{"formula": "corundum-type Ga2O3", "case": "Co-for-Ga substitution (CoGa)", "xc": "DD-RSH-CAM", "minimum Co–O interatomic distance in charge state +2 [Å]": 1.87, "displacement of Co from the lattice site in charge state +2 [Å]": 0.19, "minimum Co–O interatomic distance in charge state 0 [Å]": 1.90, "displacement of Co from the lattice site in charge state 0 [Å]": 0.05, "minimum Co–O interatomic distance in charge state -1 [Å]": 2.02, "displacement of Co from the lattice site in charge state -1 [Å]": 0.06}
{"formula": "rhombohedral FOY", "case": "Co-for-Y substitution (CoY)", "xc": "r²SCAN", "minimum Co–O interatomic distance in charge state +1 [Å]": 1.80, "displacement of Co from the lattice site in charge state +1 [Å]": 0.67, "minimum Co–O interatomic distance in charge state 0 [Å]": 1.84, "displacement of Co from the lattice site in charge state 0 [Å]": 0.57, "minimum Co–O interatomic distance in charge state -1 [Å]": 2.05, "displacement of Co from the lattice site in charge state -1 [Å]": 0.34}
{"formula": "Dy2O3", "sg": "Ia-3", "case": "Co on Dy's site, on the 8a site with 6 O neighbours at a mean 2.28 Å", "xc": "DD-RSH-CAM", "minimum Co–O interatomic distance in charge state +2 [Å]": 1.91, "displacement of Co from the lattice site in charge state +2 [Å]": 0.27, "minimum Co–O interatomic distance in charge state +1 [Å]": 1.96, "displacement of Co from the lattice site in charge state +1 [Å]": 0.16, "minimum Co–O interatomic distance in charge state 0 [Å]": 1.99, "displacement of Co from the lattice site in charge state 0 [Å]": 0.00}